Computed values

formula & case & functional & remark & relative energy vs. surface N [eV] \\
\hline
N in a subsurface interstitial site of stepped Ir(211) & least strongly bound atom of the N adlayer (5.5 nm⁻², 4 per cell), lowest-energy site at a depth of up to 2.15 Å, other adatoms remaining on the surface & r²SCAN+rVV10 on rescaled rev-vdW-DF2 geometries & the same calculation in rev-vdW-DF2 missed its lab check on pure metals; reference state: metastable, as a structure with two adatoms bonded lies lower & 1.73 \\
subsurface interstitial N under the Al/Rh-terminated RhAl(110) surface & the most weakly bound atom of an adsorbed layer of 5.3 N atoms/nm² (4 per cell), with the others left on the surface, most stable site up to 2.15 Å deep & BEEF-vdW on rescaled rev-vdW-DF2 geometries & the same calculation in rev-vdW-DF2 missed its lab check on pure metals; reference state: metastable, as a structure with two adatoms bonded lies lower & 1.11 \\
interstitial N in the subsurface of Al-terminated Al3Ti(110) & least strongly bound atom of the N adlayer (5.7 nm⁻², 4 per cell), lowest-energy site at a depth of up to 2.15 Å, other adatoms remaining on the surface & r²SCAN+rVV10 on rescaled rev-vdW-DF2 geometries & the same calculation in rev-vdW-DF2 missed its lab check on pure metals & 0.13 \\
interstitial N beneath the Si-terminated (011) surface of MnP-type RhSi & b shortest, c longest (b < a < c), N layer of 10.1 nm⁻², 8 per cell, least tightly bound atom in the most stable site between 2.15 and 4.3 Å below the surface, with the others still on the surface & rev-vdW-DF2 & this method missed its lab check on pure metals; a whole plane shifted sideways, so it may depend on the slab's size; metastable, as a structure with a displaced host atom lies lower; reference state: metastable, as a structure with a displaced host atom lies over 1 eV lower & 1.35 \\
subsurface interstitial N under the Si/Ti-terminated Ti5Si3(0001) surface & the most weakly bound atom of an adsorbed layer of 4.2 N atoms/nm² (2 per cell), with the others left on the surface, most stable site 2.15 to 4.3 Å deep & RPBE on rescaled rev-vdW-DF2 geometries & the same calculation in rev-vdW-DF2 missed its lab check on pure metals; reference state: metastable, as a structure with one of the layer's atoms under the surface lies lower & -2.87 \\